| Compound | Symmetry | Theory | E_f [eV per atom] | experiment |
|---|---|---|---|---|
| calcite-type VBO3 | - | r²SCAN | -2.64 | - |
| RbNb2PS10 | Pc | HSEsol | -0.88 | - |
| cubic perovskite LaAlO3 | - | r²SCANh | -3.65 | La2Al2O6 (R-3c): formation enthalpy -3588 kJ/mol (298 K) |
| Cs4Sn2Te7 | C2/c | r²SCAN+rVV10 | -0.82 | - |
| AgZnInSe3 | I-42d, #122 | HSE06 | -0.64 | - |
| CaRh2O4 | Pnma, #62 | r²SCANh | -1.72 | - |
| ZnSb4O9 | P2/c, #13 | r²SCAN | -1.44 | - |
| Mg2ZrIr3 | Cmmm, #65 | r²SCAN | -0.69 | - |